Simulation summary

clean (110) surface of tungsten, C atom (bonded to 2 H, N and C; one of 2 alike) of intact adsorbed trimethyl(pyrrolidino)silane, coverage 0.88 per nm² | r2SCAN ΔSCF on r2SCAN+rVV10 geometries (remark: not checked against measurements) | core-level C 1s binding-energy shift (relative to C bonded to 2 H, N and C in gaseous SiMe3(NC4H8), after adding the adsorbate-free surface's work function): -0.38 eV | initial-state part of the C 1s shift (relative to C bonded to 2 H, N and C in gaseous SiMe3(NC4H8), after adding the adsorbate-free surface's work function): 2.14 eV | final-state (screening) part of the C 1s shift (relative to C bonded to 2 H, N and C in gaseous SiMe3(NC4H8), after adding the adsorbate-free surface's work function): -2.52 eV
amorphous InGaZnO4 generated with a cooling rate of 3 K/ps, In atom (neighbours O at 2.03, 2.11 and 2.18 Å; H at 1.77 Å; nearest metal In at 3.06 Å; 1.77 Å from the defect) at an O vacancy with one H 2.5 Å away (charge 0; as H on metal; the missing O was bonded to 3 In; the metals nearest to the vacant site are In at 2.1 Å, In at 2.1 Å, In at 2.2 Å, Zn at 2.9 Å and Ga at 3.5 Å) | HSE06 on r2SCAN geometries (remark: not checked against measurements; a learned potential made the glass; it may ionize in a larger cell; this method's Ga and In couplings were 30 to 70% too small in two measured radicals; the isotropic part lacks core polarization; this form is never the stable one in HSE06) | ¹¹⁵In isotropic hyperfine coupling constant: 468 MHz | ¹¹⁵In A-tensor principal value (smallest by absolute value): 429 MHz | ¹¹⁵In hyperfine interaction along the principal axis of second-strongest coupling: 432 MHz | largest-magnitude principal value of the ¹¹⁵In hyperfine tensor: 542 MHz
initially bare TiN(100), then modified (N replaced by 3 Cl: 5.6 per nm²), recoil ejection of TiCl3 from the surface, kick along the outward normal to the group TiCl3 as a whole, which has 2 Ti-Cl bonds to the surface and whose Ti lies 1.39 Å below the highest atom, 0.71 nm² cell at 0 K, one trajectory after a recoil of 0.7788 eV | r2SCAN molecular dynamics (remark: may be off, as the trajectory didn't conserve energy well) | net potential-energy increase ΔE_p after 66.94 fs: 0.32 eV | net potential-energy increase ΔE_p after 210.09 fs: 0.32 eV | net potential-energy increase ΔE_p after 381.32 fs: 0.34 eV | net potential-energy increase ΔE_p after 541.31 fs: 0.32 eV
monoclinic hafnium dioxide, Sc-for-Hf substitution paired with the Cu interstitial, net spin 1 μB at charge +1 and 0 μB at charge 0 | HISS (remark: the host also self-traps holes; such barriers missed their lab check, and real ones can be far lower) | Marcus hole-capture barrier, q = 0: 0.46 eV
amorphous In-Zn oxide (In:Zn = 5:1), In atom (bonded to 5 O at 2.08 to 2.22 Å) (the higher in coupling of 2 such), defect-free, quenched sample 5 | r2SCAN with semicore states (remark: such values missed their lab check, which had only other elements; a learned potential made the glass) | ¹¹⁵In NMR quadrupolar coupling parameter C_Q: 312 MHz
Mo2C (Pbcn), Sc on Mo's site | optB86b-vdW on r2SCAN geometries (remark: not checked against measurements) | defect formation energy of dissolved Sc, chemical potentials fixed by bulk Sc and bulk Mo: -0.95 eV
antipolar o-Hf0.5Zr0.5O2 (Pbca), clamped to the polar phase's (101) plane at -1% biaxial strain, in its own lowest orientation, one quasi-random Hf16Zr16O64 cell | DFT (LDA) (remark: not checked against measurements) | energy difference from the polar Pca2_1 film, E − E_film(Pca2_1): -19.8 meV per formula unit
amorphous InZnO_x (In/Zn = 1/2), In atom (bonded to 5 O; to 6 O without the defect; 2.56 Å from the defect) at an O vacancy (charge 0; the missing O was bonded to 2 In and 2 Zn; nearest metals Zn at 1.5 Å, Zn at 1.6 Å, In at 2.3 Å, In at 2.6 Å and Zn at 2.9 Å) | DFT-r2SCAN (remark: such values missed their lab check, which had only other elements; a learned potential made the glass; the sign means little, as η is near 1) | ¹¹⁵In NMR quadrupolar coupling parameter C_Q: 159 MHz | asymmetry parameter η of the electric field gradient tensor: 0.91
SiCl4* → SiCl3* + Cl* on C-precovered, Si-terminated Mo3Si(110) (8.9 C/nm²), 1.35 nm² cell | rev-vdW-DF2 (remark: this method missed its lab check on clean surfaces' barriers; the surface itself rearranges; may include a further rebuilding of the surface; a lower path may have been missed) | barrier height from the adsorbed reactant to the transition state: 0.51 eV | E_TS relative to the gas-phase reactant: 0.07 eV
polar orthorhombic (Pca21) Hf0.5Zr0.5O2 with Y on 12.5% of the cation sites and compensating vacancies on 3.12% of the O sites, clamped to the polar phase's (111) plane at 0% biaxial strain, in its own lowest orientation, one quasi-random Hf14Zr14Y4O62 cell | HSE06 on r2SCAN+rVV10 geometries (remark: not checked against measurements) | calculated energy gap (counting any defect levels): 5.31 eV
Si3Ge (P-4m2) with a substitutional Sn concentration of 3.8×10²⁰/cm³ (1.04% of Si lattice sites), ordered alloy, periodic array of neutral dopants, site beside 2 Si and 2 Ge, at the undoped r2SCAN lattice, site symmetry mm2, no spin-orbit coupling | TASK on r2SCAN geometries (remark: the same calculation in HSE06 missed its lab check; another form is close in energy, and other methods may prefer it) | calculated change in E_g with doping (host-like valence edge to host-like conduction edge): -0.020 eV
monoclinic zirconium oxide (P21/c), N-for-O substitution paired with a N-for-O substitution, charge -1, spin 1/2, on the O site with 4 Zr at a mean 2.21 Å and the O site with 4 Zr at a mean 2.21 Å, about Ci symmetry, nucleus: Zr with 6 O at 2.05 to 2.30 Å and 1 N at 2.18 Å, 2.18 Å from the atom with the most spin, mean of 2 alike | PBEsol on HSE06 geometries (remark: this charge is never the stable one) | ⁹¹Zr quadrupole coupling constant C_Q: -21.8 MHz | integrated spin magnetization in the atom's Voronoi volume: 0.012 electrons